Crystal, Symmetry, System, Method, Remark, Result
isolated Sb adatom on clean β-Si3N4(0001), -, -, r²SCAN+rVV10, "not checked against measurements; the surface is metastable, as it has a lower form", adsorption energy from the free atom (negative if bound) -3.072 eV
the reaction Pt(CH3)3(Cp)* → Pt(CH3)2(Cp)* + CH3* on Si-terminated PtSi(011) (axes b < a < c) precovered with 3.8 CH3 per nm², -, 1.58 nm² cell, optB88-vdW//rev-vdW-DF2, the same calculation in rev-vdW-DF2 missed its lab check on clean surfaces' barriers; the saddle is mainly another motion than the bond's breaking; it binds differently on the clean surface, "energy of the transition state less that on the clean surface, both relative to the gas -0.39 eV"
Au self-diffusion along the Σ5 (001) twist grain boundary in fcc Au, -, -, PBEsol, the same calculation in r2SCAN missed its lab check, formation energy of the Au vacancy 0.51 eV
amorphous In-Zn oxide (In:Zn = 1:3), -, metal atom (of those within 4 Å) whose 1s level changes most at interstitial H (charge +1), LAK on r²SCAN geometries, "such values missed their lab check, which had only other elements; a learned potential made the glass; some sites include a lasting rearrangement of the glass", size of the quadrupole coupling C_Q of ¹¹⁵In (mean over 6 sites where that is In) 202 MHz; size of the quadrupole coupling C_Q of ¹¹⁵In (lowest of 6 sites where that is In) 35 MHz; size of the quadrupole coupling C_Q of ¹¹⁵In (highest of 6 sites where that is In) 291 MHz; scatter (1σ) of the size of the quadrupole coupling C_Q of ¹¹⁵In (over 6 sites where that is In) 91 MHz; size of the quadrupole coupling C_Q of ¹¹⁵In (mean over the 3 sites where it's bonded to 5 O) 226 MHz; size of the quadrupole coupling C_Q of ¹¹⁵In (mean over the 3 sites where it's bonded to 6 O) 177 MHz
tetragonal TiAlN2, I41/amd, "V_Ti–Br complex, Br next to 6 N and 3 Ti and 1 Al, one Al atom moved from its own site to a site of Ti", r2SCAN, -, shortest Br-N distance 2.24 Å; shortest Br-Ti distance 2.43 Å; shortest Br-Al distance 2.70 Å; distance of Br from the nearest ideal Al site (a vacated one) 0.47 Å
C_O defect near the interface between amorphous HfO2 and the amorphous InGa3Zn2O8 beneath it, -, 6.8 Å into the amorphous InGa3Zn2O8 from interface 2, r2SCAN, one site in one model; a metastable level in HSE06; the glass itself may hold the carrier; includes a wider rearrangement of the stack; the same calculation in HSE06 missed its lab check, transition level above valence band of amorphous InGa3Zn2O8 (+3/+2) 1.05 eV; transition level above valence band of amorphous InGa3Zn2O8 (+1/0) 1.37 eV; transition level above valence band of amorphous InGa3Zn2O8 (-1/-2) 1.69 eV
wurtzite gallium mononitride, P63mc, Si_{N}, G0W0 from r²SCAN + r²SCAN relaxation energies, an unsure finite-size correction; the host's gap may be too narrow; not converged with the cell's size; not checked against measurements, transition level above valence band (+5/+3) 0.64 eV
an N vacancy with added F near the interface of Al2O3 on GaN(0001), -, "1.5 Å into the GaN from interface 1, the Ga face, (0001), of GaN against Al2O3", TASK, one site in one model; a metastable level in HSE06; its depth differs with its charge; the same calculation in HSE06 missed its lab check, transition level above valence band of GaN (+1/0) 1.38 eV
tetragonal zirconium trialuminide (Al3Zr), I4/mmm, "free-standing [110] nanowire (d = 0.48 nm), D023 structure, 6 atoms per repeat, as Al4Zr2", r2SCAN, "magnetic here, unlike the bulk, perhaps spuriously; a lower magnetic state may have been missed", density of states at the Fermi level 0.375 states/(eV atom)
reaction Ir(hfac)(CO)2* → Ir(CO)2* + hfac* on Ir(111) precovered with 5.6 NH per nm², -, "1.61 nm² cell, hfac: hexafluoroacetylacetonate", RPBE//rev-vdW-DF2, "the layer has a lower arrangement that the search missed; the barrier may be too high, as the path starts above the reactants' lowest state; counts from the reactant's rearranged layer; the top may be too high, as its layer is in a higher form than the reactant's; the search may have missed a lower arrangement of the layer; the clean surface's value is doubtful", "energy of the transition state less that on the clean surface, both relative to the gas 1.22 eV"
α-cristobalite SiO2(101) with 4.9 single silanols per nm², -, "reaction O-InMe2* + H2O2 → O-InMe(OMe)* + H2O (oxidant's insertion; following O-H* + InMe3 → O-InMe2* + CH4; the grafted In is bonded to one O and one OH of the surface), 1.63 nm² cell", transition-state theory on RPBE//r²SCAN+rVV10, not checked against measurements; a higher saddle may lie on the way; other bonds change too, "log10 of the rate constant of crossing the barrier in s⁻¹ (from the adsorbed state, 300 °C) 5.8; log10 of the rate constant of crossing the barrier in s⁻¹ (from the adsorbed state, 400 °C) 7.0"
orthorhombic zirconium disilicide (ZrSi2), Cmcm, "substrate-free layer, 1.91 nm thick, parallel to the (110) plane, 32 atomic layers, both faces Si-terminated and cut 0.37 Å above the next Si layer, 300 K, current along [001]", PBEsol on rescaled r²SCAN geometries, not checked against measurements, ballistic conductance per width 5.61 G₀/nm; ballistic conductance per cross-sectional area 0.230 ×10¹⁵ S/m²; ratio to the bulk's ballistic conductance per area 0.608; ratio to the bulk's conductivity (at the same constant relaxation time) 0.324
"amorphous SiOCN (hydrogen content 11 at.%, cell composition Si40O40N18C10H14)", -, "reaction Si-C + H2S → Si-SH + H-C of one molecule with one Si-C bond, mean over 3 typical bonds", r²SCAN+rVV10, "barely checked against measurements; the glass is a bond-switching model; probably about 0.2 eV too low, to judge by coupled cluster on molecules; many such bonds gave no path", transition-state energy (relative to the free gas and the empty glass) 2.46 eV; activation barrier (from the molecule's lowest state beside the bond) 2.67 eV
RuAl, Pm-3m, "Be migration by the vacancy mechanism, on Al's site, paired with a vacancy of Al", RPBE on r²SCAN geometries, not checked against measurements; an upper bound; activation energies built on it missed their lab check, migration barrier (in all three dimensions) 2.82 eV; top of the highest hop in which the guest moves (above the lowest guest-vacancy pair) 2.34 eV
RhCp(CO)2 + CH3SH → Rh(CH3S)(CO)2 + CpH (gas phase), -, -, ωB97X-D3(BJ), -, Rh-C distance (reacting bond in the first reactant) 2.23 Å; Rh-C Mayer bond order (reacting bond in the first reactant) 1.68; Hirshfeld charge on the Rh in the first reactant 0.21 e; H-S distance (reacting bond in the second reactant) 1.34 Å; H-S Mayer bond order (reacting bond in the second reactant) 0.98
tetragonal Ta4N5, I4/m, Ti_{i}, RPBE on r²SCAN geometries, not checked against measurements, solution energy (against bulk Ti) -0.75 eV